Computed values

Compound  System  Theory  Result
transition state in the aqueous cleavage of the Sn-O bond of Sn(OH)3-OSn(OH)3 (a cluster model of SnO2) by water (helped by NH3)  3 further explicit waters, etchant at 1 mol/L, hydrolysis; at this point: Sn-O breaks  ωB97M-V/SMD//B3LYP-D4  Sn-O Wiberg bond order (bond to the leaving group) 0.06; intrinsic atomic orbital charge on the central Sn 1.95 e; intrinsic atomic orbital charge on the leaving O -0.94 e
first transition state in the aqueous cleavage of the Sn-O bond of Sn(OH)3-OZn(OH)(H2O)2 (a cluster model of an oxide of In, Ga, Zn or Sn, such as IGZO or ITO) by HF2⁻  3 further explicit waters, etchant at 1 mol/L, a path on which the metal first binds the new group; at this point: Sn-F forms  ωB97M-V/SMD//B3LYP-D4  Sn-O Wiberg bond order (bond to the leaving group) 0.45; intrinsic atomic orbital charge on the central Sn 1.94 e; intrinsic atomic orbital charge on the leaving O -1.01 e; Sn-F Wiberg bond order (forming bond) 0.08
transition state in the aqueous cleavage of the Sn-O bond of Sn(CH3)(OH)2-OSn(OH)2CH3 (a cluster model of a tin-oxo resist) by water  3 further explicit waters, in pure water, hydrolysis; at this point: Sn-O breaks  ωB97M-V/SMD//B3LYP-D4  Sn-O Wiberg bond order (bond to the leaving group) 0.10; intrinsic atomic orbital charge on the central Sn 1.84 e; intrinsic atomic orbital charge on the leaving O -0.90 e
first transition state in the aqueous cleavage of the Sn-O bond of Sn(OH)3-OSn(OH)3 (a cluster model of SnO2) by acetic acid  3 further explicit waters, etchant at 1 mol/L, a path on which the metal first binds the new group; at this point: Sn-O forms  ωB97M-V/SMD//B3LYP-D4  Sn-O Wiberg bond order (bond to the leaving group) 0.42; intrinsic atomic orbital charge on the central Sn 1.98 e; intrinsic atomic orbital charge on the leaving O -0.85 e; Sn-O Wiberg bond order (forming bond) 0.08
first intermediate in the aqueous cleavage of the Sn-O bond of Sn(OH)3-OSi(OH)3 (a cluster model of a silicate of Sn) by HF2⁻  3 further explicit waters, etchant at 1 mol/L, a path on which the metal first binds the new group; at this point: with the bond whole and a new group other than water on the metal  ωB97M-V/SMD//B3LYP-D4  Sn-O Wiberg bond order (bond to the leaving group) 0.55; intrinsic atomic orbital charge on the central Sn 2.00 e; intrinsic atomic orbital charge on the leaving O -1.05 e; Sn-F Wiberg bond order (new bond) 0.47
first transition state in the aqueous cleavage of the Sn-O bond of Sn(OH)3-OZn(OH)(H2O)2 (a cluster model of an oxide of In, Ga, Zn or Sn, such as IGZO or ITO) by HCl  3 further explicit waters, etchant at 1 mol/L, its parts already together, a path on which the metal first binds the new group; at this point: Sn-Cl forms  ωB97M-V/SMD//B3LYP-D4  Sn-O Wiberg bond order (bond to the leaving group) 0.45; intrinsic atomic orbital charge on the central Sn 1.91 e; intrinsic atomic orbital charge on the leaving O -0.99 e; Sn-Cl Wiberg bond order (forming bond) 0.13